DFT results

The (0 0 1) surface plane of orthorhombic ScNiAl2 [Cmcm, no. 63] (16.6 Å film) was studied in LDA, where its vacuum work function equals 4.16 eV.

The (1 0 0) surface plane of tetragonal YPt2Cu2 [I4/mmm, no. 139] (5.6 Å film) was studied in vdW-DF-C09, where its vacuum work function equals 3.85 eV.

Within HSEsol, the (1 1 1) surface plane of cubic columbium [Fd-3m, no. 227] (11.0 Å film) is found to have a vacuum work function of 4.25 eV. In experiments on Nb (bcc, Im-3m), the work function is 4.36 eV (single crystal, (111) face).

Within LDA, the (100) surface of CaPdGa2Ge [I4mm] (6.2 Å film) is found to have a vacuum work function of 3.95 eV.

A film, in (100) orientation, of IrSn4 (about 13 Å thick, with Ga for the outermost Sn) was studied in MVS, where its vacuum work function equals 4.34 eV.

The (11-20) surface of TaGe2 [P6222] (4.1 Å film) was studied in LDA, where its vacuum work function equals 4.77 eV.

Within TM, the (1 0 0) surface plane of orthorhombic NbIr [Pmma, no. 51] (13.7 Å film) is found to have a vacuum work function of 4.32 eV.

Within r²SCAN, the (10-11) surface plane of hexagonal HfNi6Si6 [P6/mmm, no. 191] (7.4 Å film) is found to have a vacuum work function of 4.90 eV.

Within PBEsol, the (11-20) surface plane of trigonal SrRu2O6 [P-31m, no. 162] (10.5 Å film) is found to have a vacuum work function of 5.05 eV.

The (0001) surface plane of rhombohedral Fe2Co2Ge [R-3m, no. 166] (12.4 Å film) was studied in HSE06, where its vacuum work function equals 3.78 eV.

The (0001) surface plane of hexagonal V3Se4 [P63/m, no. 176] (5.0 Å film) was studied in PBEsol, where its vacuum work function equals 4.74 eV.

The (100) surface of Sr3Al2Sn2 [Immm] (11.1 Å film) was studied in rev-vdW-DF2, where its vacuum work function equals 3.63 eV.

The (11-20) surface plane of trigonal Pt2Al3 [P-3m1, no. 164] (8.4 Å film) was studied in vdW-DF-cx, where its vacuum work function equals 4.71 eV.

Within r²SCAN, the (0001) surface plane of rhombohedral Rh2NiAl4 [R-3m, no. 166] (13.3 Å film) is found to have a vacuum work function of 4.35 eV.

The (11-20) surface plane of trigonal RbNaTeBr6 [P312, no. 149] (3.7 Å film) was studied in r²SCAN, where its vacuum work function equals 6.16 eV.

The (001) surface of ScZrGe [P4/nmm] (15.0 Å film) was studied in r2SCAN+rVV10, where its vacuum work function equals 3.20 eV.

The (11-20) surface plane of hexagonal Nb4ZnSnC2 [P-6m2, no. 187] (4.8 Å film) was studied in r2SCAN+D3(BJ), where its vacuum work function equals 3.93 eV.

Within r²SCAN, the (11-20) surface plane of trigonal CaAu2AgAl2 [P-3m1, no. 164] (8.9 Å film) is found to have a vacuum work function of 4.17 eV.

Within r²SCAN, a (001) film of MgScPt (about 8 Å thick (on the ordered crystal's own axes)) is found to have a vacuum work function of 3.40 eV.

The (1 0 0) surface plane of tetragonal Pd7CuP2 [I4/mmm, no. 139] (7.8 Å film) was studied in r²SCAN, where its vacuum work function equals 4.67 eV.

Within HISS, a film, in (10-11) orientation, of La3Y2 (about 9 Å thick ({733} on the underlying cubic axes), with Lu for the outermost Y) is found to have a vacuum work function of 3.16 eV.

Within PBEsol, the (0 1 0) surface plane of orthorhombic Ag5Al [Cmmm, no. 65] (12.1 Å film) is found to have a vacuum work function of 4.32 eV.

The (0 0 1) surface plane of tetragonal VNbO4 [I41/a, no. 88] (12.6 Å film) was studied in WC, where its vacuum work function equals 4.57 eV.

The (1 0 0) surface plane of triclinic Pd8GaTe2 [P-1, no. 2] (8.1 Å film) was studied in r2SCAN+SOC (remark: doubtful: the cells may differ in a second way, such as a distortion that only some of them made, so their differences needn't come from the stated change), where its vacuum work function equals 4.74 eV.

Within LDA, a two-dimensional crystal of monoclinic HfSTe [P21/m, no. 11] (2 layers) (remark: doubtful) is found to have a vacuum work function of 5.20 eV.

A film, in (0001) orientation, of Mg3YCu3 (about 9 Å thick (on the ordered crystal's own axes), with Cd for the outermost Mg) was studied in LDA, where its vacuum work function equals 4.12 eV.

Within HSE06, the (1 0 0) surface plane of tetragonal LaNi9In2 [P4/mbm, no. 127] (12.3 Å film) (remark: doubtful) is found to have a vacuum work function of 3.98 eV.

Within r2SCAN+SOC, the (0 1 0) surface plane of orthorhombic TaWMo2 [Immm, no. 71] (9.0 Å film) is found to have a vacuum work function of 4.69 eV.

A film, in (101) orientation, of Ta5W4Zn (about 13 Å thick ({510} on the underlying cubic axes), with Hf for the outermost Ta) was studied in vdW-DF3-opt2, where its vacuum work function equals 4.07 eV.

Within r²SCAN, the (1 1 0) surface plane of cubic MgTiAuAg [F-43m, no. 216] (4.6 Å film) is found to have a vacuum work function of 4.16 eV.

Within PBEsol, the (10-10) surface plane of trigonal NiAuIn2 [P-3m1, no. 164] (10.8 Å film) is found to have a vacuum work function of 4.03 eV.

Within SCAN+rVV10, the (1 1 0) surface plane of tetragonal HfZn8 [I4/mmm, no. 139] (11.7 Å film) is found to have a vacuum work function of 4.46 eV.